Ni7Ta (space group I4/mmm, tetragonal) / AM05 / computed energy band gap 0.0 eV
GaAlBSb3 (space group Cc), P1 order with 71% unlike pairs / PBE0 / computed energy band gap 1.7 eV